Calculated properties

Compound, System, Functional, Remark, Segregation energy from its most stable site in bulk Cu (negative if bound) [eV]
S diffusion along the Σ13 (320)[001] symmetric tilt grain boundary in fcc Cu, -, RPBE, the same calculation in r2SCAN missed its lab check, -0.74
O diffusion along the coincidence interface of Cu(111) with C-terminated 3C-SiC(-1-1-1), "13:9 coincidence cell, rotation angle 13.9°, SiC strained by -1.4% and -1.4%", GGA-PBEsol, the same calculation in r2SCAN missed its lab check; an idealized interface, -1.13
boron interfacial diffusion at the coincidence-lattice interface of Cu(111) against Si3N4(0001) in its β phase, "9:1 coincidence cell, rotation angle 0°, Si3N4 strained by -0.3% and -0.3%", GGA-PBEsol, the same calculation in r2SCAN missed its lab check; an idealized interface, -1.00
Mn diffusion along the Cu(111)/Mo(110) coincidence interface, "commensurate 10:8 supercell, rotated 5.3°, with Mo strained 0.3%/-1.7%", GGA-PBEsol, the same calculation in r2SCAN missed its lab check; an idealized interface, -0.24
H diffusion along the Cu(111)/Ru(0001) coincidence interface, "commensurate 13:12 supercell, rotated 16.1°, with Ru strained -2.7%/-2.7%", RPBE, the same calculation in r2SCAN missed its lab check; an idealized interface, -0.39
H diffusion along the coincidence interface of Cu(111) with Ti(0001), "matched at 4:3 surface cells, rotated by 30°, Ti strained by -0.6% and -0.6%", r²SCAN, this method missed its lab check; an idealized interface; the defect probably lies lower away from the interface, -0.71
Ag diffusion along the coincidence interface of Cu(111) with N-terminated wurtzite AlN(000-1), "13:9 coincidence cell, rotation angle 13.9°, AlN strained by -2.2% and -2.2%", r²SCAN, this method missed its lab check; an idealized interface; the cell's two interfaces act on each other across the thin layer, -0.37
Ru diffusion along the coincidence interface of Cu(111) with two sheets of graphene, "matched at 12:13 surface cells, rotated by 16.1°, graphene strained by -1.5% and -1.5%", rev-vdW-DF2, the same calculation in r2SCAN missed its lab check; an idealized interface, 0.14